compound & case & functional & remark & log10 of the thermal desorption rate constant k_des in s⁻¹ at 200 °C & log10 of the thermal desorption rate constant k_des in s⁻¹ at 300 °C & log10 of the thermal desorption rate constant k_des in s⁻¹ at 400 °C \\
\hline
SiCl3CH3/HfSi(210) (Si termination, lattice parameters b < c < a) & - & detailed balance with unit sticking on r²SCAN+rVV10//rev-vdW-DF2 & the same calculation in rev-vdW-DF2 missed its lab check on binding energies & 8.9 & 10.1 & 10.9 \\
SiF4 adsorbed on Si-terminated tetragonal WSi2(112) & - & detailed balance with unit sticking on r²SCAN+rVV10//rev-vdW-DF2 & the same calculation in rev-vdW-DF2 missed its lab check on binding energies & 12.5 & 12.8 & 13.0 \\
Ru(acac)3 adsorbed on Al-terminated RuAl(100) & acac: acetylacetonate & detailed balance with unit sticking on optB88-vdW//rev-vdW-DF2 & the same calculation in rev-vdW-DF2 missed its lab check on binding energies & -19.1 & -12.0 & -7.0 \\
AlF adsorbate on γ-phase TiAl(110) with Al termination & - & detailed balance with unit sticking on optB88-vdW//rev-vdW-DF2 & the same calculation in rev-vdW-DF2 missed its lab check on binding energies & -5.3 & -1.7 & 0.8 \\
BH2OC(CF3)(CHC(CF3)(O)) adsorbed on Ir(211) & - & detailed balance with unit sticking on rev-vdW-DF2 & this method missed its lab check on binding energies; a bond is so stretched that an adsorbate may be little more than its pieces; some starts fell apart, so it may be short-lived & -11.3 & -6.2 & -2.6 \\
WO2Br2 on the (110) surface of tungsten & - & detailed balance with unit sticking on rev-vdW-DF2 & this method missed its lab check on binding energies; a bond is so stretched that an adsorbate may be little more than its pieces & -31.8 & -23.1 & -17.1 \\
surface-bound CH3C(CH2)OH on silicon-terminated CoSi2(111) & - & detailed balance with unit sticking on rev-vdW-DF2 & this method missed its lab check on binding energies & 8.4 & 9.8 & 10.7 \\
Ni-terminated δ-Ni2Si(100) (axes b < a < c) with adsorbed cyclo[C(CH2)CHCHCHCH] & - & detailed balance with unit sticking on rev-vdW-DF2 & this method missed its lab check on binding energies & -10.8 & -5.8 & -2.3 \\
SiI3CH3 adsorbed on Si-terminated ZrSi2(021) (axes c < a < b) & - & detailed balance with unit sticking on optB88-vdW//rev-vdW-DF2 & the same calculation in rev-vdW-DF2 missed its lab check on binding energies & 8.6 & 10.1 & 11.0 \\
atomic Cl adsorbed on Si/Ti-terminated C54-TiSi2(131) (axes a < b < c) & - & detailed balance with unit sticking on RPBE//rev-vdW-DF2 & the same calculation in rev-vdW-DF2 missed its lab check on binding energies & -26.8 & -19.7 & -14.7 \\
CH3CHCH2 on the (321) surface of molybdenum & - & detailed balance with unit sticking on RPBE//rev-vdW-DF2 & the same calculation in rev-vdW-DF2 missed its lab check on binding energies & 8.4 & 9.9 & 11.0 \\
Ti(CH3)Cl3 on N/Ti-terminated TiN(100) & - & detailed balance with unit sticking on RPBE//rev-vdW-DF2 & the same calculation in rev-vdW-DF2 missed its lab check on binding energies & 2.6 & 5.4 & 7.4 \\